First-principles data

## Ag, (0001) film, about 14 Å thick
PBE results
cell length a: 2.937 angstrom
average nearest-neighbor distance: 2.923 angstrom
z<sub>max</sub> − z<sub>min</sub> of the atomic positions: 11.91 angstrom